Computed values

Formula; Symmetry; System; experiment; Method; Remark; Result
CaCd2Cu9(100); P4/mbm; t_film = 12.4 Å; -; HISS; -; density of states within about 0.2 eV of the Fermi level 0.217 states/eV per atom
CaGeMg; Pnma; P-on-Ge substitution (P_Ge), substitution level 1/8; -; DFT-PBEsol; -; substitution energy -0.60 eV
AlB2GaP4(010); Cm; t_film = 5.2 Å; -; DFT-r2SCAN; -; ionization energy 5.57 eV
AsS2Sb2; C2/m; Co-on-As substitution (Co_As), substitution level 1/6; -; DFT-HSE06; -; "calculated widest gap near the Fermi level 0.571 eV; calculated gap between filled and empty levels 0.571 eV"
MoNiRu; -; (010) slab, around 8 Å in thickness, indices relative to the ordered structure's axes, outermost Ni exchanged for Co; -; DFT-HSE06; -; calculated band gap 0.00 eV
AuCu8Pd5; Amm2; -; -; DFT-r2SCAN; -; "density 11.14 g/cm³; mean distance to the nearest neighbour 2.514 Å; lattice constant a 4.049 Å; lattice constant b 4.052 Å; lattice constant c 22.49 Å; mean distance from Au to its 13 nearest neighbours 2.794 Å"
Sc2Zn; I4/mmm; -; -; PET-OMat-S (machine-learned potential); -; "elastic constant C44 48.22 GPa; Poisson's ratio (Hill average) 0.268; longitudinal speed of sound in a polycrystal 5.088 km/s; transverse speed of sound in a polycrystal 2.863 km/s; elastic Debye temperature 343.4 K"
BaCa4Sn4Sr3; Pm; -; -; DFT-HSE06; -; "density 3.970 g/cm³; mean distance to the nearest neighbour 3.319 Å; lattice constant a 8.579 Å; lattice constant b 5.208 Å; lattice constant c 9.691 Å; β of the conventional cell 90.31 °"
TiRh3; Pm-3m; Sc substituting for Ti, 1 in 8; -; DFT-r2SCAN; -; substitution energy 0.18 eV
Cl4Np(110); I41/amd; t_film = 14.5 Å; -; DFT-PBEsol; -; net magnetic moment 0.60 μB/atom
wurtz-stannite Ag2S4SiZn; -; -; Ag2S4SiZn (Pc): optical gap 3.28 eV; DD-r2SCANH; -; "calculated widest gap near the Fermi level 2.998 eV; calculated gap between filled and empty levels 2.998 eV"
RbCaCl3; P4/mbm; (101) surface, 8.7 Å film; -; DFT-HSE06; -; surface energy 0.29 J/m2
As2Cu3O8; P-1; Mo-on-As substitution (Mo_As), substitution level 1/4; -; B3LYP; not the ground state; "net spin moment of the cell 5 μB; largest spin moment on one atom 0.751 μB"
AlAu2Mn; P4/mmm; Ni-on-Mn substitution (Ni_Mn), substitution level 1/8; -; PET-OMat-S (machine-learned potential); "not the ground state; doubtful: it relaxed to a cell whose proportions differ from the given one's by over 8%"; substitution energy -0.07 eV
AgPdZr(110); I4mm; t_film = 4.9 Å; -; r2SCAN+SOC; -; calculated band gap 0.00 eV
LiNbO3-type GeO3Zn; -; Bi-on-Zn substitution (Bi_Zn), substitution level 1/8; -; DFT-HSE06; -; "calculated widest gap near the Fermi level 2.326 eV; calculated gap between filled and empty levels 0.000 eV"